Calculated properties

the gas-phase ion-pair formation e⁻ + MnCp(CO)(PF3) → Mn(CO)(PF3)⁺ + Cp⁻ + e⁻ was studied in B2GP-PLYP-D3(BJ)//ωB97X-D3(BJ) (remark: not checked against measurements; a ground state's spin is unsure; spin-contaminated), where its E_th (thermochemical, 0 K) equals 8.60 eV.
the gas-phase ion-pair formation e⁻ + SbMe2(NiPr2) → SbMe2⁻ + NiPr2⁺ (rearranged) + e⁻ was studied in B2GP-PLYP-D3(BJ)//ωB97X-D3(BJ) (remark: not checked against measurements), where its E_th (thermochemical, 0 K) equals 6.01 eV.
the gas-phase dissociative ionization e⁻ + GaMe3(py) → GaMe3⁺ + pyridine + 2 e⁻ (py: pyridine) was studied in r2SCAN-D4//ωB97X-D3(BJ) (remark: not checked against measurements), where its E_th (thermochemical, 0 K) equals 9.17 eV.
Within ωB97M-V//ωB97X-D3(BJ), the gas-phase dissociative ionization e⁻ + P(OH)(OiPr)2 → P(OH)(OiPr) + OiPr⁺ (rearranged) + 2 e⁻ (remark: not checked against measurements) is found to have an E_th (thermochemical, 0 K) of 9.64 eV.
the gas-phase ion-pair formation e⁻ + MgCp(SMe) → Mg(SMe)⁺ + Cp⁻ + e⁻ was studied in CCSD(T)//ωB97X-D3(BJ) (remark: not checked against measurements), where its E_th (thermochemical, 0 K) equals 8.89 eV.
Within r2SCAN-D4//ωB97X-D3(BJ), the gas-phase ion-pair formation e⁻ + ScCp2(SiH3) → ScCp2⁺ + SiH3⁻ + e⁻ (remark: not checked against measurements) is found to have an E_th (thermochemical, 0 K) of 6.24 eV.
the gas-phase dissociative ionization e⁻ + Sc(NEtMe)2(OH) → Sc(NEtMe)(OH)⁺ + NEtMe + 2 e⁻ was studied in r2SCAN-D4//ωB97X-D3(BJ) (remark: not checked against measurements), where its E_th (thermochemical, 0 K) equals 8.69 eV.
the gas-phase dissociative electron attachment e⁻ + AlBr3(thf) → AlBr2(thf)⁻ + Br (thf: tetrahydrofuran) was studied in CCSD(T)//ωB97X-D3(BJ) (remark: not checked against measurements), where its E_th (thermochemical, 0 K) equals 3.06 eV.
the gas-phase EI fragmentation pathway Nb(CF3)Cl4 + e⁻ → [NbCl4]⁺ + CF3 + 2e⁻ was studied in PBE0-D3(BJ)//ωB97X-D3(BJ) (remark: not checked against measurements), where its E_th (thermochemical, 0 K) equals 9.11 eV.
the gas-phase dissociative electron attachment e⁻ + Ge(hmds)2 → Ge(hmds) + hmds⁻ (hmds: bis(trimethylsilyl)amido) was studied in PBE0-D3(BJ)//ωB97X-D3(BJ) (remark: not checked against measurements), where its E_th (thermochemical, 0 K) equals 1.04 eV.
the gas-phase dissociative electron attachment e⁻ + MgCpCl → MgCl + Cp⁻ was studied in CCSD(T)//ωB97X-D3(BJ) (remark: not checked against measurements), where its E_th (thermochemical, 0 K) equals 1.85 eV.
Within B2GP-PLYP-D3(BJ)//ωB97X-D3(BJ), the gas-phase electron–PH2(NiPr2) collision process yielding the PH(NiPr2)⁺ fragment ion, a neutral H atom and 2 free electrons (remark: not checked against measurements) is found to have an E_th (thermochemical, 0 K) of 9.26 eV.
the gas-phase dissociative electron attachment e⁻ + TeH(NHtBu) → TeH + NHtBu⁻ was studied in CCSD(T)//ωB97X-D3(BJ) (remark: not checked against measurements), where its E_th (thermochemical, 0 K) equals 1.16 eV.
Within CCSD(T)//ωB97X-D3(BJ), the gas-phase dissociative ionization e⁻ + Ta(NtBu)Br → TaBr + NtBu⁺ (rearranged) + 2 e⁻ (remark: not checked against measurements; includes a large, rough spin-orbit shift; a ground state's spin is unsure) is found to have an E_th (thermochemical, 0 K) of 12.27 eV.
the gas-phase ion-pair formation e⁻ + TaCl3(NMe2) → TaCl3⁻ + NMe2⁺ (rearranged) + e⁻ was studied in CCSD(T)//ωB97X-D3(BJ) (remark: not checked against measurements; a ground state's spin is unsure), where its E_th (thermochemical, 0 K) equals 8.25 eV.
Within ωB97M-V//ωB97X-D3(BJ), the gas-phase dissociative ionization e⁻ + Si(GeH3)(NMe2)3 → Si(GeH3)(NMe2)2 + NMe2⁺ (rearranged) + 2 e⁻ (remark: not checked against measurements) is found to have an E_th (thermochemical, 0 K) of 9.81 eV.